## the gas-phase dissociation In(allyl)2⁻ → In(allyl)⁻ + allyl
ωB97M-V//ωB97X-D3(BJ) results
remark: not checked against measurements
dissociation energy at 0 K: 2.01 eV

## gas-phase dissociation Al(CH2Ph)Cl2⁻ → AlCl2 + CH2Ph⁻
ωB97M-V//ωB97X-D3(BJ) results
remark: not checked against measurements
dissociation energy at 0 K: 3.17 eV

## gas-phase dissociation Ta(NtBu)(NEt2)2⁺ (rearranged) → Ta(NtBu)(NEt2) + NEt2⁺ (rearranged)
ωB97M-V//ωB97X-D3(BJ) results
remark: not checked against measurements
dissociation energy at 0 K: 3.41 eV

## HfHCl$_2$⁻ formation by gas-phase elimination of atomic H from HfH$_2$Cl$_2$⁻
ωB97M-V//ωB97X-D3(BJ) results
remark: not checked against measurements
dissociation energy at 0 K: 3.17 eV

## the gas-phase dissociation Zr(CH2Ph)Cl3⁺ (rearranged) → Zr(CH2Ph)Cl2⁺ (rearranged) + Cl
ωB97M-V//ωB97X-D3(BJ) results
remark: not checked against measurements
dissociation energy at 0 K: 3.07 eV

## MoCl$_3$(NH$_2$)⁻ formation by gas-phase elimination of atomic Cl from MoCl$_4$(NH$_2$)⁻
ωB97M-V//ωB97X-D3(BJ) results
remark: not checked against measurements
dissociation energy at 0 K: 3.76 eV

## SiO⁻ formation by gas-phase elimination of atomic Br from SiOBr⁻
ωB97M-V//ωB97X-D3(BJ) results
remark: not checked against measurements
dissociation energy at 0 K: 4.37 eV

## the gas-phase dissociation AsMe2(NHMe)⁺ → AsMe(NHMe)⁺ + CH3
ωB97M-V//ωB97X-D3(BJ) results
remark: not checked against measurements
dissociation energy at 0 K: 1.57 eV

## CH$_2$⁻ loss from CH$_2$CHO⁻ to form HCO in the gas phase, parent molecule: vinoxy radical
ωB97M-V//ωB97X-D3(BJ) results
remark: not checked against measurements
dissociation energy at 0 K: 5.40 eV

## unimolecular decomposition of the free CHFI cation to F + CHI⁺
ωB97M-V//ωB97X-D3(BJ) results
remark: not checked against measurements
dissociation energy at 0 K: 5.41 eV

## removal of one neutral fluorine atom from a free, rearranged CHFBrI⁺ ion to leave CHBrI⁺
ωB97M-V//ωB97X-D3(BJ) results
remark: not checked against measurements
dissociation energy at 0 K: 2.80 eV

## gas-phase dissociation Co(MeCp)2⁺ → Co(MeCp)⁺ + MeCp
ωB97M-V//ωB97X-D3(BJ) results
remark: not checked against measurements; the double hybrid and the other functionals disagree
dissociation energy at 0 K: 4.81 eV

## the gas-phase dissociation NiF(dmap)⁺ → Ni(dmap) + F⁺, dmap: 1-dimethylamino-2-propoxo
ωB97M-V//ωB97X-D3(BJ) results
remark: not checked against measurements
dissociation energy at 0 K: 14.25 eV

## unimolecular decomposition of the free SiOF cation to F + SiO⁺
ωB97M-V//ωB97X-D3(BJ) results
remark: not checked against measurements
dissociation energy at 0 K: 4.91 eV

## the gas-phase dissociation SiF(OMe)2⁺ → Si(OMe)2 + F⁺
ωB97M-V//ωB97X-D3(BJ) results
remark: not checked against measurements
dissociation energy at 0 K: 15.02 eV

## gas-phase dissociation WF5(OiPr)⁻ → WF4(OiPr)⁻ + F
ωB97M-V//ωB97X-D3(BJ) results
remark: not checked against measurements
dissociation energy at 0 K: 5.63 eV

## unimolecular decomposition of the free Sn(GeH$_3$)Cl$_3$ cation to Cl + Sn(GeH$_3$)Cl$_2$⁺
ωB97M-V//ωB97X-D3(BJ) results
remark: not checked against measurements
dissociation energy at 0 K: 1.40 eV

## gas-phase dissociation LaCp2⁻ → LaCp⁻ + Cp
ωB97M-V//ωB97X-D3(BJ) results
remark: not checked against measurements; a ground state's spin is unsure; spin-contaminated
dissociation energy at 0 K: 4.08 eV

## gas-phase dissociation Rh(CO)(CNMe)⁻ → Rh(CO)⁻ + CNMe, CNMe: methyl isocyanide
ωB97M-V//ωB97X-D3(BJ) results
remark: not checked against measurements; unsure, as CCSD(T) disagrees
dissociation energy at 0 K: 1.82 eV

## gas-phase dissociation SiMe(CF3)⁻ → SiMe + CF3⁻
ωB97M-V//ωB97X-D3(BJ) results
remark: not checked against measurements
dissociation energy at 0 K: 2.68 eV

## the gas-phase dissociation Ag(dmae)⁺ → Ag⁺ + dmae, dmae: 2-dimethylaminoethoxo
ωB97M-V//ωB97X-D3(BJ) results
remark: not checked against measurements
dissociation energy at 0 K: 2.39 eV

## the gas-phase dissociation Si(nPr)Cl⁻ → SiCl + nPr⁻
ωB97M-V//ωB97X-D3(BJ) results
remark: not checked against measurements
dissociation energy at 0 K: 3.92 eV

## the gas-phase dissociation InH3(CO)⁻ → InH2(CO) + H⁻
ωB97M-V//ωB97X-D3(BJ) results
remark: not checked against measurements
dissociation energy at 0 K: 2.90 eV

## H⁺ loss from the rearranged gas-phase AsH(CF$_3$)⁺ ion to give As(CF$_3$)
ωB97M-V//ωB97X-D3(BJ) results
remark: not checked against measurements
dissociation energy at 0 K: 7.63 eV